First-principles data

[r²SCAN] GaTi2C MAX phase in P63/mmc, #194, Cu_Ti center, site fraction 1/16: density of states N(E) averaged over approximately EF ± 0.4 eV = 0.488 states/eV per atom
[TM] UCoGa5 in P4/mmm, Ir substituting for Co, 1 in 4: density of states N(E) averaged over approximately EF ± 0.4 eV = 0.861 states/eV per atom
[r²SCAN] Ti2CrCN2 in Immm: density of states N(E) averaged over approximately EF ± 0.4 eV = 0.233 states/eV per atom, spin polarization ratio near the Fermi energy = -25.60 %, maximum local spin moment = 2.309 μB
[GGA-PBEsol] D03 GaFe3, Sn_Fe center (next to 4 Fe and 4 Ga), site fraction 1/24 (remark: doubtful: the average over energy may be far from the value at the Fermi level itself, and can even change the other way): density of states N(E) averaged over approximately EF ± 0.4 eV = 0.890 states/eV per atom
[GGA-PBEsol] BiInHg2Sr in C2/m, #12: density of states N(E) averaged over approximately EF ± 0.4 eV = 0.311 states/eV per atom
[mBEEF] Sn4Pd5Ag3Zr4 in P-43m, #215: density of states N(E) averaged over approximately EF ± 0.4 eV = 0.311 states/eV per atom
[HSE] PtLa8As3Te4 in R-3m, #166: density of states N(E) averaged over approximately EF ± 0.4 eV = 0.513 states/eV per atom
[r²SCAN] NbTa2 in I4/mmm, #139, neutral V_Ta center, 27-atom host supercell: density of states N(E) averaged over approximately EF ± 0.4 eV = 1.254 states/eV per atom